Computed values

Crystal & Symmetry & Theory & Result \\
\hline
Ti4Cr9 & R-3m & r2SCAN & average QTAIM atomic volume of Ti 10.6 Å³; average QTAIM atomic volume of Cr 14.4 Å³ \\
BaCuBi$_2$ & P4/nmm, #129 & r²SCAN+rVV10 & average QTAIM atomic volume of Ba 28.1 Å³; average QTAIM atomic volume of Cu 16.8 Å³; average QTAIM atomic volume of Bi 38.2 Å³ \\
La3Ru2Sn7 & Cmmm & r2SCAN & average QTAIM atomic volume of La 24.1 Å³; average QTAIM atomic volume of Ru 22.9 Å³; average QTAIM atomic volume of Sn 27.6 Å³ \\
Rb$_3$La$_3$PaSe$_8$ & R$\bar{3}$m, #166 & r²SCAN+rVV10 & average QTAIM atomic volume of Rb 29.5 Å³; average QTAIM atomic volume of La 22.5 Å³; average QTAIM atomic volume of Pa 21.7 Å³; average QTAIM atomic volume of Se 41.2 Å³ \\
Hf$_{10}$C$_9$ & C2/c, #15 & r2SCAN & average QTAIM atomic volume of Hf 12.3 Å³; average QTAIM atomic volume of C 14.1 Å³ \\
RbMgVO$_4$ & F$\bar{4}$3m, #216 & r2SCAN & average QTAIM atomic volume of Rb 30.2 Å³; average QTAIM atomic volume of Mg 5.0 Å³; average QTAIM atomic volume of V 7.7 Å³; average QTAIM atomic volume of O 21.0 Å³ \\
FrLiMgTe$_2$ & I$\bar{4}$m2, #119 & r²SCAN+rVV10 & average QTAIM atomic volume of Fr 44.2 Å³; average QTAIM atomic volume of Li 3.9 Å³; average QTAIM atomic volume of Mg 7.4 Å³; average QTAIM atomic volume of Te 57.0 Å³ \\
La3Cu2Zn & P4/mmm & r2SCAN & average QTAIM atomic volume of La 24.6 Å³; average QTAIM atomic volume of Cu 24.9 Å³; average QTAIM atomic volume of Zn 26.3 Å³ \\
LaAuZnP$_2$ & P3m1, #156 & r2SCAN & average QTAIM atomic volume of La 21.0 Å³; average QTAIM atomic volume of Au 22.8 Å³; average QTAIM atomic volume of Zn 14.5 Å³; average QTAIM atomic volume of P 22.9 Å³ \\
Li$_4$Au$_2$InAl & P$\bar{4}$m2, #115 & r2SCAN & average QTAIM atomic volume of Li 3.6 Å³; average QTAIM atomic volume of Au 36.6 Å³; average QTAIM atomic volume of In 26.9 Å³; average QTAIM atomic volume of Al 12.4 Å³ \\
HfCuIn & Cmcm & r2SCAN & average QTAIM atomic volume of Hf 16.6 Å³; average QTAIM atomic volume of Cu 15.8 Å³; average QTAIM atomic volume of In 21.1 Å³ \\
Ca$_2$NiPd$_3$As$_4$ & P$\bar{4}$m2, #115 & r2SCAN & average QTAIM atomic volume of Ca 13.9 Å³; average QTAIM atomic volume of Ni 14.7 Å³; average QTAIM atomic volume of Pd 20.0 Å³; average QTAIM atomic volume of As 20.7 Å³ \\
Rb$_2$TlPuSe$_4$ & P2/m, #10 & r²SCAN+rVV10 & average QTAIM atomic volume of Rb 28.8 Å³; average QTAIM atomic volume of Tl 24.4 Å³; average QTAIM atomic volume of Pu 21.0 Å³; average QTAIM atomic volume of Se 36.9 Å³ \\
RbNaBeBr4 & P21/m & r²SCAN+rVV10 & average QTAIM atomic volume of Rb 28.5 Å³; average QTAIM atomic volume of Na 10.1 Å³; average QTAIM atomic volume of Be 2.1 Å³; average QTAIM atomic volume of Br 40.2 Å³ \\
C$_{19}$H$_{11}$F$_3$FeO$_4$ & P$\bar{1}$, #2 & r²SCAN+rVV10 & average QTAIM atomic volume of Fe 9.1 Å³; average QTAIM atomic volume of H 6.4 Å³; average QTAIM atomic volume of C 10.1 Å³; average QTAIM atomic volume of O 18.7 Å³; average QTAIM atomic volume of F 15.4 Å³ \\
Ti$_4$Fe$_5$Al & P4/mmm, #123 & r2SCAN & average QTAIM atomic volume of Ti 9.3 Å³; average QTAIM atomic volume of Fe 16.2 Å³; average QTAIM atomic volume of Al 6.4 Å³ \\
UNi4Sn & F-43m & r2SCAN & average QTAIM atomic volume of U 18.6 Å³; average QTAIM atomic volume of Ni 12.4 Å³; average QTAIM atomic volume of Sn 18.0 Å³ \\
BaLaZn$_2$Si$_2$ & P$\bar{3}$m1, #164 & r2SCAN & average QTAIM atomic volume of Ba 28.8 Å³; average QTAIM atomic volume of La 23.1 Å³; average QTAIM atomic volume of Zn 20.1 Å³; average QTAIM atomic volume of Si 27.9 Å³ \\
La$_2$Au$_4$GaGe$_3$ & P$\bar{4}$m2, #115 & r2SCAN & average QTAIM atomic volume of La 22.4 Å³; average QTAIM atomic volume of Au 23.8 Å³; average QTAIM atomic volume of Ga 15.9 Å³; average QTAIM atomic volume of Ge 17.8 Å³ \\
LaIrSi2 & R-3m & r2SCAN & average QTAIM atomic volume of La 22.0 Å³; average QTAIM atomic volume of Ir 24.8 Å³; average QTAIM atomic volume of Si 15.4 Å³ \\
trihafnium tetranitride & R$\bar{3}$m, #166 & r2SCAN & average QTAIM atomic volume of Hf 10.7 Å³; average QTAIM atomic volume of N 13.0 Å³ \\
Sc$_5$Co$_2$Au & I4/mcm, #140 & r2SCAN & average QTAIM atomic volume of Sc 12.8 Å³; average QTAIM atomic volume of Co 24.4 Å³; average QTAIM atomic volume of Au 38.6 Å³ \\
PbMn$_2$Br$_6$ & C2/m, #12 & r²SCAN+U+rVV10 & average QTAIM atomic volume of Pb 24.9 Å³; average QTAIM atomic volume of Mn 12.5 Å³; average QTAIM atomic volume of Br 36.1 Å³ \\
K2SCl6 & Fm-3m & r²SCAN+rVV10 & average QTAIM atomic volume of K 20.9 Å³; average QTAIM atomic volume of S 11.6 Å³; average QTAIM atomic volume of Cl 28.2 Å³ \\
Rb3TiCl6 & C2/c & r²SCAN+U+rVV10 & average QTAIM atomic volume of Rb 27.5 Å³; average QTAIM atomic volume of Ti 9.6 Å³; average QTAIM atomic volume of Cl 32.2 Å³ \\
triiron tetraoxide & P2/m, #10 & r²SCAN+U & average QTAIM atomic volume of Fe 8.8 Å³; average QTAIM atomic volume of O 12.4 Å³ \\
Ag$_2$ZnAlF$_7$ weberite & - & r2SCAN & average QTAIM atomic volume of Ag 19.2 Å³; average QTAIM atomic volume of Zn 8.3 Å³; average QTAIM atomic volume of Al 3.0 Å³; average QTAIM atomic volume of F 12.7 Å³ \\
Ti$_6$FeZn & I4/mmm, #139 & r2SCAN & average QTAIM atomic volume of Ti 14.9 Å³; average QTAIM atomic volume of Fe 19.3 Å³; average QTAIM atomic volume of Zn 18.2 Å³ \\
Ti$_2$O$_3$F & Pmn2$_1$, #31 & r²SCAN+U & average QTAIM atomic volume of Ti 7.4 Å³; average QTAIM atomic volume of O 13.0 Å³; average QTAIM atomic volume of F 12.1 Å³ \\
Ca$_2$Cu$_5$Ga$_5$ & Pmmm, #47 & r2SCAN & average QTAIM atomic volume of Ca 13.7 Å³; average QTAIM atomic volume of Cu 16.4 Å³; average QTAIM atomic volume of Ga 17.3 Å³ \\
BaMg$_2$F$_7$ & Cmmm, #65 & r2SCAN & average QTAIM atomic volume of Ba 23.7 Å³; average QTAIM atomic volume of Mg 4.5 Å³; average QTAIM atomic volume of F 13.9 Å³ \\
Ba2GaAsTe5 & Pnma & r²SCAN+rVV10 & average QTAIM atomic volume of Ba 28.9 Å³; average QTAIM atomic volume of Ga 17.0 Å³; average QTAIM atomic volume of As 23.8 Å³; average QTAIM atomic volume of Te 43.1 Å³ \\